Computed values

ωB97X-D3(BJ) gives gaseous ReMe4⁻ (singlet, anion of: tetramethylrhenium) a Re-C distance (center to ligand) of 2.084 Å, a smallest C-Re-C angle of 100 degrees and a largest C-Re-C angle of 131 degrees. DFT-r2SCAN gives B-substituted m-phase ZrO2 (P21/c) with a B cation fraction of 12.5% and a compensating O-vacancy fraction of 3.12% (0 GPa, Zr28B4O62 quasirandom supercell, single configuration) a mean static permittivity (at fixed strain) of 17.8, a lowest principal static permittivity (at fixed strain) of 15.6, a middle principal static permittivity (at fixed strain) of 18.3 and a highest principal static permittivity (at fixed strain) of 19.6. B3LYP-D4/C-PCM predicts that the first transition state in the aqueous cleavage of the Si-C bond of Si(OH)3-CH2SiH3 (a cluster model of SiC or SiCO) by acid hydrolysis with H3O⁺ (3 further explicit waters, etchant at 1 mol/L, dissociative path; at this point: H transfer) has a Si-C distance (bond to the leaving group) of 1.933 Å and a magnitude of the imaginary frequency of 1221 cm-1. DFT-HSE06 gives Co on N's site in free-standing monolayer h-BN (remark: depends on the cell's size; a hybrid suits the metal reservoir poorly; not checked against measurements) a formation energy when neutral (from hcp Co and N2 gas) of 7.77 eV. rev-vdW-DF2 predicts that the elementary step CH2CHC(O)CHCCHC* + * → CHCHC(O)CHCCHC* + H* on Ru(0001) (remark: this method missed its lab check) has an activation barrier from the adsorbed reactant of 0.38 eV. transition-state theory on ωB97M(2)//PBE0-D3(BJ) gives the gas-phase reaction MoI4 + H2 → MoHI3 + HI (remark: not checked against measurements; oxidative addition wasn't searched) a log10 of the rate per molecule in s⁻¹ under 100 Pa of the co-reactant (200 °C) of -10.2, a log10 of the rate per molecule in s⁻¹ under 100 Pa of the co-reactant (300 °C) of -7.5 and a log10 of the rate per molecule in s⁻¹ under 100 Pa of the co-reactant (400 °C) of -5.7. PBEsol at r²SCAN's lattice predicts that an O interstitial in wurtzite zinc(II) oxide (charge 0, C1 but nearly Cs symmetry, local vibrational mode: the highest of 4, mainly a stretch of O-O) (remark: its lab check passed, but had no case like this) has a harmonic wavenumber of 925 cm-1. r²SCAN+rVV10//rev-vdW-DF2 gives the reaction Mo((CH3)3CN)2(N(CH3)2)2* + O* → Mo(CH3C(CH2)(CH3)N)((CH3)3CN)(N(CH3)2)2* + OH* on Mo(110) (remark: this method puts whole depositions too far uphill) a reaction energy (each species adsorbed separately) of 0.67 eV. B2GP-PLYP-D3(BJ)//ωB97X-D3(BJ) gives the THF-loss channel leading to ZrCl4⁻ in gas-phase DEA to ZrCl4·THF (thf: tetrahydrofuran) (remark: not checked against measurements) a thermochemical threshold energy at 0 K of -0.49 eV. r²SCAN+rVV10 gives a 2-atom Au cluster on bare β-Si3N4(0001) (lowest form found, unreacted with the surface) (remark: this method missed its lab check; the surface is metastable, as it has a lower form; the flat form isn't level) a binding energy per atom against isolated adatoms (positive if bound) of 0.50 eV, an energy to detach one atom as an isolated adatom of 1.01 eV, an energy per atom relative to the bulk metal of 0.53 eV and a binding energy per atom against free atoms (positive if bound) of 3.29 eV. rev-vdW-DF2 predicts that the elementary step SiH(CH3)3* + * → Si(CH3)3* + H* on Co(0001) (remark: not checked against measurements) has a reaction energy (each species adsorbed separately) of -1.03 eV. r²SCAN+rVV10//rev-vdW-DF2 gives HfF4 [C2/c] (remark: not checked against measurements; has imaginary modes) a harmonic free energy of formation at 200 °C (from solid Hf and F2 gas at 1 bar) of -3.778 eV/atom, a harmonic free energy of formation at 300 °C (from solid Hf and F2 gas at 1 bar) of -3.712 eV/atom and a harmonic free energy of formation at 400 °C (from solid Hf and F2 gas at 1 bar) of -3.646 eV/atom. optB88-vdW//rev-vdW-DF2 predicts that Rh(cod) adsorbed on Rh(211) (cod: 1,5-cyclooctadiene) (remark: the same calculation in rev-vdW-DF2 missed its lab check) has a formation energy (against Rh(s), CH4(g) and H2(g)) of 5.63 eV. ωB97M-V/SMD//B3LYP-D4 gives the fifth transition state in the aqueous cleavage of the Si-N bond of SiF3-NHSiH3 (a cluster model of silicon nitride) by water (helped by ethylenediamine) (3 further explicit waters, etchant at 1 mol/L, associative path; at this point: Si-N breaks) a Si-N Wiberg bond order (bond to the leaving group) of 0.23, an intrinsic atomic orbital charge on the central Si of 1.98 e and an intrinsic atomic orbital charge on the leaving N of -0.97 e. HSE06 on r²SCAN+rVV10 geometries gives Pca2₁ ZrO2 with 6.25% Y on cation sites, compensated by vacancies on 1.56% of O sites (polar-phase (111) in-plane lattice, ε_∥ = 0%, this phase in its lowest-energy epitaxial orientation, single quasirandom Zr30Y2O63 supercell) (remark: not checked against measurements) an energy relative to the polar Pca21 film of 0.0 meV per formula unit. HISS predicts that O vacancy with added H near the amorphous Al2O3/amorphous InGaZn4O7 interface (0.1 Å into the a-Al2O3 from interface 1) (remark: one site in one model; not checked against measurements) has a binding energy (positive if bound) relative to a free H atom (charge +1 before and after) of 3.61 eV and a binding energy (positive if bound) relative to a free H atom (Fermi level at the CBM of amorphous InGaZn4O7) of 3.07 eV.